First-principles data

When ZrIrAu (Cmcm) is calculated with r²SCAN, the volume per atom is 17.9 Å3/atom.

When Sc2Ti3Si4 (Pnma) is calculated with r²SCAN, the volume per atom is 16.5 Å3/atom.

We ran HSE06+D3 on (NO2)8(ClF6)(PF6)7 (Cmmm) and found that its volume per atom is 12.6 Å3/atom.

We ran r²SCAN on Cd2TiO4 (Pnma) and found that its volume per atom is 14.1 Å3/atom.

When Be2GeSiN4 (Pmn21) is calculated with r²SCAN, the volume per atom is 8.7 Å3/atom.

When TaAg3Po4 (P-43m) is calculated with r2SCAN+rVV10, the volume per atom is 33.6 Å3/atom.

When Ni15Pt16Be32 (I4mm) (treated as non-magnetic) is calculated with r²SCAN, the volume per atom is 10.2 Å3/atom.

When MoGaAl (Cmcm) is calculated with r²SCAN, the volume per atom is 15.0 Å3/atom.

When Li2Nb4O11 (C2/c) is calculated with HSE, the volume per atom is 11.9 Å3/atom.

When ZnMo2O4 (Pmma) is calculated with r2SCAN+U, the volume per atom is 12.1 Å3/atom.

When Mg9Hg8Br18 (P-3m1) is calculated with r²SCAN, the volume per atom is 31.8 Å3/atom.

We ran GGA-PBEsol on Hf3Os2Ag2 (I4/mmm) and found that its volume per atom is 17.2 Å3/atom.